When HfZrMo4O16 [C2, monoclinic] (under biaxial strain of +1% in the (001) plane, other dimensions fixed) is calculated with DFT (r2SCAN), the onset of strong absorption (10 per μm) is 3.680 eV, the reflectance at 589 nm is 17.08 %, the refractive index at 589 nm is 2.409, the extinction coefficient at 589 nm is 0.000, the refractive index at 193 nm is 2.050 and the extinction coefficient at 193 nm is 1.165. We ran MN12-SX on As2SSe2 [C2/m, monoclinic] (remark: doubtful) and found that its onset of strong absorption (10 per μm) is 1.702 eV. When 2H β-CuCNS is calculated with TPSSh, the onset of strong absorption (10 per μm) is 3.930 eV, the reflectance at 589 nm is 15.04 %, the refractive index at 589 nm is 2.267, the extinction coefficient at 589 nm is 0.000, the refractive index at 193 nm is 1.482 and the extinction coefficient at 193 nm is 1.071. When CuNbO3 [P2_1/c, monoclinic] (+1.6% (100) biaxial strain) is calculated with DFT (r2SCAN), the onset of strong absorption (10 per μm) is 1.498 eV, the refractive index at 589 nm is 2.991, the refractive index at 193 nm is 2.015 and the extinction coefficient at 193 nm is 1.458. We ran DFT (r2SCAN) on RbKCdO2 [I4mm, tetragonal] (under biaxial strain of +3% in the (001) plane, other dimensions fixed) and found that its onset of strong absorption (10 per μm) is 3.204 eV, its reflectance at 589 nm is 10.80 %, its refractive index at 589 nm is 1.979, its extinction coefficient at 589 nm is 0.003, its refractive index at 193 nm is 1.367 and its extinction coefficient at 193 nm is 0.562. We ran r2SCAN+D3(BJ) on ScHSSe [Cmc21] and found that its onset of strong absorption (10 per μm) is 2.478 eV, its reflectance at 589 nm is 23.52 %, its refractive index at 589 nm is 2.875, its refractive index at 193 nm is 1.663 and its extinction coefficient at 193 nm is 1.180. We ran rev-vdW-DF2 on AlAsSiS [P3m1, trigonal] (-1% (0001) biaxial strain) and found that its onset of strong absorption (10 per μm) is 2.518 eV, its reflectance at 589 nm is 32.77 %, its refractive index at 589 nm is 3.668, its extinction coefficient at 589 nm is 0.181, its refractive index at 193 nm is 1.621 and its extinction coefficient at 193 nm is 2.987. When lead zirconate (PbZrO3) [R-3c, rhombohedral] ([1-100], [0001] shear strain component = +4.5%) is calculated with DFT (r2SCAN), the onset of strong absorption (10 per μm) is 3.892 eV, the reflectance at 589 nm is 19.30 %, the refractive index at 589 nm is 2.567, the extinction coefficient at 589 nm is 0.000, the refractive index at 193 nm is 2.542 and the extinction coefficient at 193 nm is 1.834. As measured, unstrained PbZrO3 (Pbam) has a refractive index of 2.16 (at 589 nm, least principal value).